Relaxed structures from a DFT study of the etch step *RuF2 + *F → RuF3(g) (the Ru is an adatom, and takes F from the terrace) on Ru(10-10) with 4.4 F per nm² on its terrace

They can include metastable forms and reference structures, such as a clean host or a free molecule. Learned potentials proposed many of the starting structures, and made any amorphous part.

A slab (6 F and 65 Ru atoms), relaxed in r2SCAN+rVV10 with the first 32 atoms held:
71
Lattice="10.788 0 0 -5.394 8.5036 0 0 0 22.5" pbc="T T F"
Ru 0 1.063 6
Ru 2.697 1.063 6
Ru 5.394 1.063 6
Ru 8.091 1.063 6
Ru -2.697 5.315 6
Ru 0 5.315 6
Ru 2.697 5.315 6
Ru 5.394 5.315 6
Ru -1.349 3.189 6.779
Ru 1.349 3.189 6.779
Ru 4.046 3.189 6.779
Ru 6.743 3.189 6.779
Ru -4.045 7.441 6.779
Ru -1.348 7.441 6.779
Ru 1.349 7.441 6.779
Ru 4.046 7.441 6.779
Ru 1.349 1.063 8.336
Ru 4.045 1.063 8.336
Ru 6.743 1.063 8.336
Ru 9.44 1.063 8.336
Ru -1.349 5.315 8.336
Ru 1.349 5.315 8.336
Ru 4.046 5.315 8.336
Ru 6.743 5.315 8.336
Ru 0 3.189 9.114
Ru 2.697 3.189 9.114
Ru 5.394 3.189 9.114
Ru 8.091 3.189 9.114
Ru -2.697 7.441 9.114
Ru 0 7.441 9.114
Ru 2.697 7.441 9.114
Ru 5.394 7.441 9.114
Ru -0.002 1.062 10.705
Ru 2.704 1.051 10.711
Ru 5.389 1.071 10.715
Ru 8.095 1.062 10.699
Ru -2.701 5.321 10.708
Ru -0.028 5.315 10.676
Ru 2.699 5.316 10.686
Ru 5.39 5.306 10.709
Ru -1.347 3.183 11.478
Ru 1.345 3.199 11.465
Ru 4.04 3.201 11.499
Ru 6.745 3.182 11.487
Ru -1.342 7.439 11.485
Ru 1.343 7.44 11.452
Ru 4.041 7.445 11.489
Ru -4.058 7.45 11.49
Ru 1.332 5.313 12.907
Ru 6.739 1.015 12.997
Ru 1.371 1.108 12.991
Ru 4.049 1.057 12.972
Ru 9.448 1.091 13.005
Ru -1.383 5.297 12.971
Ru 4.065 5.336 13.035
Ru 6.737 5.309 12.984
Ru 8.065 3.174 13.722
Ru 2.684 7.417 13.725
Ru 5.44 7.449 13.706
Ru 0.02 3.174 13.756
Ru 2.685 3.245 13.764
Ru 5.456 3.152 13.846
Ru 0.058 7.39 13.802
Ru -2.764 7.456 13.846
Ru 1.99 5.478 15.221
F 3.991 2.915 15.359
F 6.871 3.263 15.406
F -4.162 7.432 15.41
F -1.293 7.501 15.352
F 0.529 4.114 15.574
F 3.095 7.018 15.795

A slab (6 F and 65 Ru atoms, net moment 1.2 μB), relaxed in r2SCAN+rVV10 with the first 32 atoms held:
71
Lattice="10.788 0 0 -5.394 8.5036 0 0 0 22.5" pbc="T T F"
Ru 0 1.063 6
Ru 2.697 1.063 6
Ru 5.394 1.063 6
Ru 8.091 1.063 6
Ru -2.697 5.315 6
Ru 0 5.315 6
Ru 2.697 5.315 6
Ru 5.394 5.315 6
Ru -1.349 3.189 6.779
Ru 1.349 3.189 6.779
Ru 4.046 3.189 6.779
Ru 6.743 3.189 6.779
Ru -4.045 7.441 6.779
Ru -1.348 7.441 6.779
Ru 1.349 7.441 6.779
Ru 4.046 7.441 6.779
Ru 1.349 1.063 8.336
Ru 4.045 1.063 8.336
Ru 6.743 1.063 8.336
Ru 9.44 1.063 8.336
Ru -1.349 5.315 8.336
Ru 1.349 5.315 8.336
Ru 4.046 5.315 8.336
Ru 6.743 5.315 8.336
Ru 0 3.189 9.114
Ru 2.697 3.189 9.114
Ru 5.394 3.189 9.114
Ru 8.091 3.189 9.114
Ru -2.697 7.441 9.114
Ru 0 7.441 9.114
Ru 2.697 7.441 9.114
Ru 5.394 7.441 9.114
Ru -0.001 1.062 10.703
Ru 2.704 1.053 10.709
Ru 5.39 1.07 10.711
Ru 8.095 1.063 10.7
Ru -2.701 5.321 10.708
Ru -0.029 5.315 10.674
Ru 2.701 5.315 10.685
Ru 5.392 5.307 10.704
Ru -1.346 3.183 11.479
Ru 1.345 3.199 11.465
Ru 4.042 3.201 11.5
Ru 6.744 3.182 11.487
Ru -4.057 7.45 11.487
Ru -1.342 7.44 11.482
Ru 1.343 7.439 11.453
Ru 4.043 7.444 11.488
Ru 1.334 5.315 12.908
Ru 6.739 1.015 12.99
Ru 1.372 1.103 12.988
Ru 4.051 1.053 12.969
Ru 9.45 1.087 13.001
Ru -1.378 5.3 12.966
Ru 4.066 5.335 13.028
Ru 6.737 5.312 12.975
Ru 8.068 3.174 13.726
Ru 2.687 7.416 13.731
Ru 5.439 7.455 13.711
Ru 0.022 3.177 13.754
Ru 2.688 3.243 13.759
Ru 5.45 3.161 13.842
Ru 0.055 7.392 13.802
Ru -2.759 7.454 13.849
Ru 2.004 5.47 15.223
F 3.985 2.92 15.363
F 6.877 3.247 15.406
F -4.159 7.416 15.412
F -1.293 7.503 15.356
F 0.547 4.098 15.581
F 3.092 7.034 15.799

A slab (6 F and 65 Ru atoms), relaxed in r2SCAN+rVV10 with the first 32 atoms held:
71
Lattice="10.788 0 0 -5.394 8.5036 0 0 0 22.5" pbc="T T F"
Ru 0 1.063 6
Ru 2.697 1.063 6
Ru 5.394 1.063 6
Ru 8.091 1.063 6
Ru -2.697 5.315 6
Ru 0 5.315 6
Ru 2.697 5.315 6
Ru 5.394 5.315 6
Ru -1.349 3.189 6.779
Ru 1.349 3.189 6.779
Ru 4.046 3.189 6.779
Ru 6.743 3.189 6.779
Ru -4.045 7.441 6.779
Ru -1.348 7.441 6.779
Ru 1.349 7.441 6.779
Ru 4.046 7.441 6.779
Ru 1.349 1.063 8.336
Ru 4.045 1.063 8.336
Ru 6.743 1.063 8.336
Ru 9.44 1.063 8.336
Ru -1.349 5.315 8.336
Ru 1.349 5.315 8.336
Ru 4.046 5.315 8.336
Ru 6.743 5.315 8.336
Ru 0 3.189 9.114
Ru 2.697 3.189 9.114
Ru 5.394 3.189 9.114
Ru 8.091 3.189 9.114
Ru -2.697 7.441 9.114
Ru 0 7.441 9.114
Ru 2.697 7.441 9.114
Ru 5.394 7.441 9.114
Ru -0.002 1.062 10.704
Ru 2.704 1.051 10.71
Ru 5.389 1.071 10.714
Ru 8.095 1.063 10.7
Ru -2.701 5.322 10.709
Ru -0.028 5.315 10.676
Ru 2.698 5.316 10.685
Ru 5.391 5.305 10.708
Ru -1.347 3.183 11.477
Ru 1.345 3.199 11.464
Ru 4.04 3.201 11.498
Ru 6.745 3.182 11.486
Ru -4.058 7.45 11.489
Ru -1.341 7.44 11.485
Ru 1.344 7.441 11.454
Ru 4.041 7.444 11.489
Ru 1.332 5.312 12.908
Ru 6.74 1.016 12.997
Ru 1.371 1.107 12.991
Ru 4.051 1.057 12.972
Ru 9.448 1.092 13.005
Ru -1.382 5.296 12.972
Ru 4.064 5.335 13.033
Ru 6.738 5.309 12.984
Ru 8.065 3.175 13.722
Ru 2.684 7.417 13.725
Ru 5.441 7.448 13.705
Ru 0.022 3.173 13.756
Ru 2.685 3.243 13.763
Ru 5.459 3.153 13.846
Ru 0.055 7.392 13.802
Ru -2.764 7.46 13.845
Ru 2.013 5.467 15.217
F 3.992 2.915 15.358
F 6.871 3.26 15.407
F -4.16 7.427 15.409
F -1.295 7.506 15.352
F 0.544 4.112 15.573
F 3.117 7.006 15.793

A slab (6 F and 65 Ru atoms), relaxed in r2SCAN+rVV10 with the first 32 atoms held:
71
Lattice="10.788 0 0 -5.394 8.5036 0 0 0 22.5" pbc="T T F"
Ru 0 1.063 6
Ru 2.697 1.063 6
Ru 5.394 1.063 6
Ru 8.091 1.063 6
Ru -2.697 5.315 6
Ru 0 5.315 6
Ru 2.697 5.315 6
Ru 5.394 5.315 6
Ru -1.349 3.189 6.779
Ru 1.349 3.189 6.779
Ru 4.046 3.189 6.779
Ru 6.743 3.189 6.779
Ru -4.045 7.441 6.779
Ru -1.348 7.441 6.779
Ru 1.349 7.441 6.779
Ru 4.046 7.441 6.779
Ru 1.349 1.063 8.336
Ru 4.045 1.063 8.336
Ru 6.743 1.063 8.336
Ru 9.44 1.063 8.336
Ru -1.349 5.315 8.336
Ru 1.349 5.315 8.336
Ru 4.046 5.315 8.336
Ru 6.743 5.315 8.336
Ru 0 3.189 9.114
Ru 2.697 3.189 9.114
Ru 5.394 3.189 9.114
Ru 8.091 3.189 9.114
Ru -2.697 7.441 9.114
Ru 0 7.441 9.114
Ru 2.697 7.441 9.114
Ru 5.394 7.441 9.114
Ru -0.005 1.072 10.697
Ru 2.705 1.066 10.698
Ru 5.397 1.062 10.716
Ru 8.086 1.065 10.719
Ru -2.698 5.311 10.698
Ru 0.005 5.306 10.707
Ru 2.688 5.319 10.697
Ru 5.39 5.317 10.694
Ru -4.047 7.446 11.439
Ru -1.355 3.174 11.48
Ru 1.36 3.176 11.482
Ru 4.054 3.202 11.487
Ru 6.733 3.195 11.471
Ru -1.347 7.441 11.478
Ru 4.039 7.439 11.455
Ru 1.35 7.46 11.496
Ru 1.344 1.014 13
Ru 4.031 1.113 12.983
Ru 6.731 1.08 13.015
Ru 9.474 1.052 12.981
Ru -1.325 5.264 12.97
Ru 1.313 5.328 12.983
Ru 4.032 5.291 12.972
Ru 6.804 5.33 12.969
Ru 2.659 3.183 13.726
Ru -2.67 7.438 13.721
Ru -0.07 7.44 13.711
Ru 5.401 3.248 13.798
Ru 8.091 3.219 13.78
Ru 2.688 7.416 13.763
Ru 5.401 7.404 13.759
Ru 0.071 3.163 13.851
F 6.725 1.952 15.013
F 1.473 3.191 15.423
F -1.373 3.286 15.366
Ru 4.252 6.129 15.352
F -1.394 7.455 15.369
F 5.292 4.448 15.57
F 2.96 7.566 15.839

A slab (6 F and 65 Ru atoms, net moment 0.9 μB), relaxed in r2SCAN+rVV10 with the first 32 atoms held:
71
Lattice="10.788 0 0 -5.394 8.5036 0 0 0 22.5" pbc="T T F"
Ru 0 1.063 6
Ru 2.697 1.063 6
Ru 5.394 1.063 6
Ru 8.091 1.063 6
Ru -2.697 5.315 6
Ru 0 5.315 6
Ru 2.697 5.315 6
Ru 5.394 5.315 6
Ru -1.349 3.189 6.779
Ru 1.349 3.189 6.779
Ru 4.046 3.189 6.779
Ru 6.743 3.189 6.779
Ru -4.045 7.441 6.779
Ru -1.348 7.441 6.779
Ru 1.349 7.441 6.779
Ru 4.046 7.441 6.779
Ru 1.349 1.063 8.336
Ru 4.045 1.063 8.336
Ru 6.743 1.063 8.336
Ru 9.44 1.063 8.336
Ru -1.349 5.315 8.336
Ru 1.349 5.315 8.336
Ru 4.046 5.315 8.336
Ru 6.743 5.315 8.336
Ru 0 3.189 9.114
Ru 2.697 3.189 9.114
Ru 5.394 3.189 9.114
Ru 8.091 3.189 9.114
Ru -2.697 7.441 9.114
Ru 0 7.441 9.114
Ru 2.697 7.441 9.114
Ru 5.394 7.441 9.114
Ru -0.005 1.071 10.696
Ru 2.704 1.066 10.695
Ru 5.398 1.063 10.713
Ru 8.086 1.065 10.718
Ru -2.699 5.31 10.696
Ru 0.006 5.307 10.703
Ru 2.687 5.32 10.695
Ru 5.393 5.317 10.693
Ru -4.045 7.442 11.446
Ru -1.354 3.175 11.482
Ru 1.358 3.178 11.482
Ru 4.052 3.2 11.486
Ru 6.733 3.192 11.471
Ru -1.346 7.441 11.476
Ru 4.041 7.437 11.458
Ru 1.349 7.459 11.498
Ru 1.341 1.019 12.992
Ru 9.473 1.049 12.977
Ru 4.029 1.109 12.977
Ru 6.733 1.081 13.014
Ru -1.33 5.269 12.964
Ru 1.314 5.329 12.978
Ru 4.035 5.29 12.97
Ru 6.794 5.319 12.966
Ru 2.657 3.182 13.727
Ru -2.671 7.444 13.727
Ru -0.067 7.437 13.72
Ru 5.398 7.408 13.748
Ru 0.062 3.173 13.846
Ru 5.396 3.237 13.797
Ru 8.09 3.227 13.778
Ru 2.705 7.417 13.758
F 6.713 1.935 15.008
F 1.475 3.199 15.423
F -1.382 3.274 15.37
Ru 4.213 6.094 15.36
F -1.386 7.442 15.374
F 5.259 4.417 15.578
F 2.948 7.557 15.841

A slab (6 F and 65 Ru atoms, net moment 1.2 μB), relaxed in r2SCAN+rVV10 with the first 32 atoms held:
71
Lattice="10.788 0 0 -5.394 8.5036 0 0 0 22.5" pbc="T T F"
Ru 0 1.063 6
Ru 2.697 1.063 6
Ru 5.394 1.063 6
Ru 8.091 1.063 6
Ru -2.697 5.315 6
Ru 0 5.315 6
Ru 2.697 5.315 6
Ru 5.394 5.315 6
Ru -1.349 3.189 6.779
Ru 1.349 3.189 6.779
Ru 4.046 3.189 6.779
Ru 6.743 3.189 6.779
Ru -4.045 7.441 6.779
Ru -1.348 7.441 6.779
Ru 1.349 7.441 6.779
Ru 4.046 7.441 6.779
Ru 1.349 1.063 8.336
Ru 4.045 1.063 8.336
Ru 6.743 1.063 8.336
Ru 9.44 1.063 8.336
Ru -1.349 5.315 8.336
Ru 1.349 5.315 8.336
Ru 4.046 5.315 8.336
Ru 6.743 5.315 8.336
Ru 0 3.189 9.114
Ru 2.697 3.189 9.114
Ru 5.394 3.189 9.114
Ru 8.091 3.189 9.114
Ru -2.697 7.441 9.114
Ru 0 7.441 9.114
Ru 2.697 7.441 9.114
Ru 5.394 7.441 9.114
Ru -0.001 1.062 10.703
Ru 2.705 1.052 10.708
Ru 5.39 1.07 10.711
Ru 8.095 1.062 10.7
Ru -2.701 5.321 10.708
Ru -0.029 5.316 10.674
Ru 2.701 5.315 10.685
Ru 5.392 5.307 10.704
Ru -1.346 3.183 11.479
Ru 1.345 3.199 11.465
Ru 4.042 3.201 11.5
Ru 6.744 3.182 11.487
Ru -4.058 7.45 11.487
Ru -1.342 7.44 11.482
Ru 1.343 7.439 11.452
Ru 4.043 7.443 11.487
Ru 1.333 5.316 12.909
Ru 6.739 1.015 12.99
Ru 1.372 1.102 12.987
Ru 4.052 1.053 12.969
Ru 9.45 1.085 13.001
Ru -1.377 5.3 12.966
Ru 4.065 5.335 13.03
Ru 6.736 5.312 12.974
Ru 8.069 3.174 13.727
Ru 2.688 7.418 13.731
Ru 5.438 7.455 13.711
Ru 0.022 3.178 13.754
Ru 2.69 3.24 13.757
Ru 5.448 3.164 13.842
Ru 0.053 7.395 13.801
Ru -2.757 7.452 13.848
Ru 2.023 5.46 15.219
F 3.982 2.918 15.364
F 6.877 3.247 15.406
F -4.158 7.418 15.41
F -1.293 7.501 15.356
F 0.563 4.089 15.584
F 3.104 7.03 15.797

A slab (3 F and 64 Ru atoms, net moment 1.3 μB), relaxed in r2SCAN+rVV10 with the first 32 atoms held:
67
Lattice="10.788 0 0 -5.394 8.5036 0 0 0 22.5" pbc="T T F"
Ru 0 1.063 6
Ru 2.697 1.063 6
Ru 5.394 1.063 6
Ru 8.091 1.063 6
Ru -2.697 5.315 6
Ru 0 5.315 6
Ru 2.697 5.315 6
Ru 5.394 5.315 6
Ru -1.349 3.189 6.779
Ru 1.349 3.189 6.779
Ru 4.046 3.189 6.779
Ru 6.743 3.189 6.779
Ru -4.045 7.441 6.779
Ru -1.348 7.441 6.779
Ru 1.349 7.441 6.779
Ru 4.046 7.441 6.779
Ru 1.349 1.063 8.336
Ru 4.045 1.063 8.336
Ru 6.743 1.063 8.336
Ru 9.44 1.063 8.336
Ru -1.349 5.315 8.336
Ru 1.349 5.315 8.336
Ru 4.046 5.315 8.336
Ru 6.743 5.315 8.336
Ru 0 3.189 9.114
Ru 2.697 3.189 9.114
Ru 5.394 3.189 9.114
Ru 8.091 3.189 9.114
Ru -2.697 7.441 9.114
Ru 0 7.441 9.114
Ru 2.697 7.441 9.114
Ru 5.394 7.441 9.114
Ru -0.001 1.06 10.699
Ru 2.701 1.052 10.702
Ru 5.391 1.062 10.698
Ru 8.092 1.065 10.699
Ru -2.696 5.322 10.701
Ru -0.004 5.318 10.7
Ru 2.699 5.316 10.701
Ru 5.395 5.317 10.699
Ru -1.347 3.184 11.471
Ru 1.348 3.192 11.478
Ru 4.045 3.192 11.472
Ru 6.741 3.185 11.475
Ru -4.051 7.447 11.468
Ru -1.343 7.44 11.478
Ru 1.353 7.434 11.466
Ru 4.041 7.44 11.471
Ru 6.736 1.022 12.985
Ru 1.36 1.063 12.99
Ru 4.043 1.08 12.987
Ru 9.44 1.059 13.004
Ru -1.361 5.298 12.986
Ru 1.34 5.332 13.006
Ru 4.06 5.318 13.004
Ru 6.751 5.34 12.965
Ru 0.015 3.186 13.687
Ru 2.682 3.193 13.684
Ru 5.422 3.187 13.731
Ru 8.061 3.187 13.729
Ru -0.002 7.441 13.74
Ru 2.703 7.439 13.703
Ru 5.383 7.444 13.746
Ru -2.685 7.435 13.857
F 6.743 3.215 15.368
F -4.147 7.409 15.387
F -1.243 7.452 15.395

A slab (3 F and 64 Ru atoms), relaxed in r2SCAN+rVV10 with the first 32 atoms held:
67
Lattice="10.788 0 0 -5.394 8.5036 0 0 0 22.5" pbc="T T F"
Ru 0 1.063 6
Ru 2.697 1.063 6
Ru 5.394 1.063 6
Ru 8.091 1.063 6
Ru -2.697 5.315 6
Ru 0 5.315 6
Ru 2.697 5.315 6
Ru 5.394 5.315 6
Ru -1.349 3.189 6.779
Ru 1.349 3.189 6.779
Ru 4.046 3.189 6.779
Ru 6.743 3.189 6.779
Ru -4.045 7.441 6.779
Ru -1.348 7.441 6.779
Ru 1.349 7.441 6.779
Ru 4.046 7.441 6.779
Ru 1.349 1.063 8.336
Ru 4.045 1.063 8.336
Ru 6.743 1.063 8.336
Ru 9.44 1.063 8.336
Ru -1.349 5.315 8.336
Ru 1.349 5.315 8.336
Ru 4.046 5.315 8.336
Ru 6.743 5.315 8.336
Ru 0 3.189 9.114
Ru 2.697 3.189 9.114
Ru 5.394 3.189 9.114
Ru 8.091 3.189 9.114
Ru -2.697 7.441 9.114
Ru 0 7.441 9.114
Ru 2.697 7.441 9.114
Ru 5.394 7.441 9.114
Ru 0.002 1.06 10.7
Ru 2.694 1.06 10.7
Ru 5.394 1.057 10.702
Ru 8.09 1.057 10.702
Ru -2.697 5.32 10.702
Ru 0.002 5.317 10.7
Ru 2.694 5.317 10.699
Ru 5.394 5.32 10.702
Ru -1.351 3.189 11.461
Ru 1.348 3.189 11.477
Ru 4.047 3.189 11.46
Ru 6.742 3.189 11.477
Ru -4.046 7.434 11.469
Ru -1.349 7.441 11.481
Ru 1.348 7.447 11.47
Ru 4.045 7.44 11.482
Ru 1.347 1.012 12.986
Ru 6.742 1.037 13.008
Ru 4.037 1.1 12.988
Ru 9.446 1.1 12.988
Ru -1.341 5.277 12.988
Ru 4.038 5.277 12.988
Ru 6.743 5.34 13.007
Ru 1.349 5.366 12.986
Ru 0.034 3.188 13.732
Ru 2.663 3.189 13.732
Ru 5.414 3.189 13.689
Ru 8.07 3.189 13.69
Ru -2.653 7.441 13.743
Ru -0.045 7.441 13.745
Ru 2.741 7.442 13.743
Ru 5.349 7.44 13.744
F 1.35 3.19 15.371
F -1.349 7.439 15.391
F 4.046 7.438 15.391

A slab (3 F and 64 Ru atoms), relaxed in r2SCAN+rVV10 with the first 32 atoms held:
67
Lattice="10.788 0 0 -5.394 8.5036 0 0 0 22.5" pbc="T T F"
Ru 0 1.063 6
Ru 2.697 1.063 6
Ru 5.394 1.063 6
Ru 8.091 1.063 6
Ru -2.697 5.315 6
Ru 0 5.315 6
Ru 2.697 5.315 6
Ru 5.394 5.315 6
Ru -1.349 3.189 6.779
Ru 1.349 3.189 6.779
Ru 4.046 3.189 6.779
Ru 6.743 3.189 6.779
Ru -4.045 7.441 6.779
Ru -1.348 7.441 6.779
Ru 1.349 7.441 6.779
Ru 4.046 7.441 6.779
Ru 1.349 1.063 8.336
Ru 4.045 1.063 8.336
Ru 6.743 1.063 8.336
Ru 9.44 1.063 8.336
Ru -1.349 5.315 8.336
Ru 1.349 5.315 8.336
Ru 4.046 5.315 8.336
Ru 6.743 5.315 8.336
Ru 0 3.189 9.114
Ru 2.697 3.189 9.114
Ru 5.394 3.189 9.114
Ru 8.091 3.189 9.114
Ru -2.697 7.441 9.114
Ru 0 7.441 9.114
Ru 2.697 7.441 9.114
Ru 5.394 7.441 9.114
Ru 0.006 1.058 10.7
Ru 2.694 1.06 10.7
Ru 5.398 1.06 10.7
Ru 8.085 1.058 10.7
Ru -2.703 5.32 10.7
Ru 0.006 5.32 10.7
Ru 2.694 5.318 10.701
Ru 5.397 5.318 10.701
Ru -1.348 3.189 11.467
Ru 1.348 3.189 11.473
Ru 4.046 3.189 11.46
Ru 6.743 3.189 11.473
Ru -4.045 7.441 11.479
Ru -1.348 7.433 11.475
Ru 1.349 7.441 11.479
Ru 4.046 7.448 11.475
Ru 1.353 1.051 13.003
Ru 4.046 1.064 12.966
Ru 6.738 1.051 13.003
Ru 9.44 1.086 12.988
Ru -1.349 5.291 12.988
Ru 1.353 5.327 13.003
Ru 4.045 5.313 12.966
Ru 6.738 5.327 13.003
Ru -0.005 3.189 13.691
Ru 2.716 3.189 13.737
Ru 5.376 3.189 13.737
Ru 8.097 3.189 13.69
Ru -2.657 7.439 13.745
Ru -0.04 7.439 13.745
Ru 2.737 7.442 13.745
Ru 5.354 7.442 13.745
F 4.045 3.191 15.367
F 4.046 7.413 15.391
F -1.348 7.473 15.391

A molecule (3 F and 1 Ru atoms, net moment 3 μB), relaxed in r2SCAN+rVV10:
4
pbc="F F F"
Ru -0.069 -0.286 0.009
F 0.36 1.492 -0.045
F -1.676 -0.26 -0.907
F 1.385 -0.947 0.944

A slab (6 F and 65 Ru atoms, net moment 1.3 μB), relaxed in r2SCAN+rVV10 with the first 32 atoms held:
71
Lattice="10.788 0 0 -5.394 8.5036 0 0 0 22.5" pbc="T T F"
Ru 0 1.063 6
Ru 2.697 1.063 6
Ru 5.394 1.063 6
Ru 8.091 1.063 6
Ru -2.697 5.315 6
Ru 0 5.315 6
Ru 2.697 5.315 6
Ru 5.394 5.315 6
Ru -1.349 3.189 6.779
Ru 1.349 3.189 6.779
Ru 4.046 3.189 6.779
Ru 6.743 3.189 6.779
Ru -4.045 7.441 6.779
Ru -1.348 7.441 6.779
Ru 1.349 7.441 6.779
Ru 4.046 7.441 6.779
Ru 1.349 1.063 8.336
Ru 4.045 1.063 8.336
Ru 6.743 1.063 8.336
Ru 9.44 1.063 8.336
Ru -1.349 5.315 8.336
Ru 1.349 5.315 8.336
Ru 4.046 5.315 8.336
Ru 6.743 5.315 8.336
Ru 0 3.189 9.114
Ru 2.697 3.189 9.114
Ru 5.394 3.189 9.114
Ru 8.091 3.189 9.114
Ru -2.697 7.441 9.114
Ru 0 7.441 9.114
Ru 2.697 7.441 9.114
Ru 5.394 7.441 9.114
Ru 0 1.071 10.702
Ru 2.694 1.069 10.701
Ru 5.387 1.067 10.7
Ru 8.09 1.071 10.7
Ru -2.693 5.312 10.7
Ru -0.008 5.315 10.696
Ru 2.706 5.315 10.694
Ru 5.386 5.318 10.704
Ru -1.352 3.179 11.469
Ru 1.348 3.196 11.467
Ru 4.037 3.179 11.485
Ru 6.734 3.165 11.483
Ru -4.046 7.445 11.48
Ru -1.349 7.445 11.482
Ru 1.351 7.435 11.482
Ru 4.041 7.441 11.482
Ru 1.357 5.31 12.946
Ru 4.051 1.048 13.004
Ru 6.746 1.005 12.983
Ru 9.437 1.038 12.981
Ru 1.337 1.116 12.987
Ru -1.395 5.317 12.964
Ru 4.094 5.306 12.979
Ru 6.761 5.292 12.966
Ru 5.424 3.188 13.722
Ru -2.743 7.464 13.721
Ru 5.444 7.461 13.722
Ru 0.029 3.245 13.802
Ru 2.693 3.226 13.771
Ru 8.053 3.166 13.845
Ru -0.016 7.448 13.76
Ru 2.718 7.469 13.77
F -1.308 3.04 15.383
F 6.626 3.199 15.401
Ru 1.387 4.773 15.391
F -4.047 7.408 15.371
F 0.064 6.316 15.498
F 2.692 6.554 15.573
F 2.618 3.26 15.866

A slab (6 F and 65 Ru atoms, net moment 0.9 μB), relaxed in r2SCAN+rVV10 with the first 32 atoms held:
71
Lattice="10.788 0 0 -5.394 8.5036 0 0 0 22.5" pbc="T T F"
Ru 0 1.063 6
Ru 2.697 1.063 6
Ru 5.394 1.063 6
Ru 8.091 1.063 6
Ru -2.697 5.315 6
Ru 0 5.315 6
Ru 2.697 5.315 6
Ru 5.394 5.315 6
Ru -1.349 3.189 6.779
Ru 1.349 3.189 6.779
Ru 4.046 3.189 6.779
Ru 6.743 3.189 6.779
Ru -4.045 7.441 6.779
Ru -1.348 7.441 6.779
Ru 1.349 7.441 6.779
Ru 4.046 7.441 6.779
Ru 1.349 1.063 8.336
Ru 4.045 1.063 8.336
Ru 6.743 1.063 8.336
Ru 9.44 1.063 8.336
Ru -1.349 5.315 8.336
Ru 1.349 5.315 8.336
Ru 4.046 5.315 8.336
Ru 6.743 5.315 8.336
Ru 0 3.189 9.114
Ru 2.697 3.189 9.114
Ru 5.394 3.189 9.114
Ru 8.091 3.189 9.114
Ru -2.697 7.441 9.114
Ru 0 7.441 9.114
Ru 2.697 7.441 9.114
Ru 5.394 7.441 9.114
Ru 0 1.066 10.706
Ru 2.695 1.062 10.703
Ru 5.394 1.062 10.699
Ru 8.093 1.066 10.701
Ru -2.695 5.324 10.704
Ru -0.01 5.312 10.692
Ru 2.694 5.314 10.701
Ru 5.392 5.319 10.704
Ru -1.348 3.176 11.482
Ru 1.344 3.193 11.456
Ru 4.046 3.184 11.451
Ru 6.741 3.171 11.481
Ru -1.345 7.443 11.483
Ru 1.35 7.431 11.471
Ru 4.036 7.439 11.474
Ru -4.052 7.452 11.476
Ru 6.75 0.993 12.984
Ru 9.424 1.028 13.001
Ru 1.368 1.088 12.986
Ru 4.044 1.085 12.99
Ru -1.39 5.29 12.973
Ru 1.323 5.328 12.968
Ru 4.105 5.313 12.971
Ru 6.756 5.327 12.969
Ru 5.414 3.176 13.734
Ru 8.059 3.179 13.729
Ru -0.028 7.445 13.741
Ru 5.411 7.469 13.734
Ru -0.025 3.232 13.771
Ru 2.724 3.243 13.771
Ru 2.695 7.411 13.777
Ru -2.697 7.47 13.846
F 6.731 3.193 15.358
Ru 1.583 4.44 15.396
F 2.676 6.187 15.441
F -4.148 7.419 15.377
F -1.25 7.412 15.391
F 0.322 2.909 15.766
F 1.769 4.631 17.236

A slab (6 F and 65 Ru atoms, net moment 0.4 μB), relaxed in r2SCAN+rVV10 with the first 32 atoms held:
71
Lattice="10.788 0 0 -5.394 8.5036 0 0 0 22.5" pbc="T T F"
Ru 0 1.063 6
Ru 2.697 1.063 6
Ru 5.394 1.063 6
Ru 8.091 1.063 6
Ru -2.697 5.315 6
Ru 0 5.315 6
Ru 2.697 5.315 6
Ru 5.394 5.315 6
Ru -1.349 3.189 6.779
Ru 1.349 3.189 6.779
Ru 4.046 3.189 6.779
Ru 6.743 3.189 6.779
Ru -4.045 7.441 6.779
Ru -1.348 7.441 6.779
Ru 1.349 7.441 6.779
Ru 4.046 7.441 6.779
Ru 1.349 1.063 8.336
Ru 4.045 1.063 8.336
Ru 6.743 1.063 8.336
Ru 9.44 1.063 8.336
Ru -1.349 5.315 8.336
Ru 1.349 5.315 8.336
Ru 4.046 5.315 8.336
Ru 6.743 5.315 8.336
Ru 0 3.189 9.114
Ru 2.697 3.189 9.114
Ru 5.394 3.189 9.114
Ru 8.091 3.189 9.114
Ru -2.697 7.441 9.114
Ru 0 7.441 9.114
Ru 2.697 7.441 9.114
Ru 5.394 7.441 9.114
Ru 0.001 1.064 10.702
Ru 2.701 1.058 10.712
Ru 5.384 1.066 10.711
Ru 8.09 1.065 10.701
Ru -2.696 5.324 10.704
Ru -0.007 5.313 10.687
Ru 2.716 5.313 10.681
Ru 5.391 5.312 10.705
Ru -1.346 3.182 11.489
Ru 1.357 3.191 11.451
Ru 4.031 3.185 11.491
Ru 6.745 3.174 11.489
Ru -1.342 7.438 11.494
Ru 1.345 7.43 11.468
Ru 4.044 7.446 11.477
Ru -4.048 7.455 11.478
Ru 1.357 5.333 12.9
Ru 6.734 0.997 12.988
Ru 9.421 1.033 13.001
Ru 1.363 1.109 12.99
Ru 4.049 1.083 13
Ru -1.388 5.301 13.003
Ru 4.098 5.313 12.974
Ru 6.755 5.342 12.969
Ru -0.014 3.203 13.726
Ru 5.442 3.178 13.727
Ru 8.04 3.193 13.715
Ru 5.421 7.474 13.728
Ru 2.684 3.26 13.82
Ru 0.005 7.338 13.787
Ru -2.724 7.472 13.847
Ru 2.693 7.452 13.758
Ru 1.148 4.892 15.272
F 6.742 3.182 15.373
F -4.162 7.382 15.396
F -1.281 7.704 15.372
F 2.504 6.38 15.525
F -0.09 3.401 15.781
F 2.623 3.465 15.868
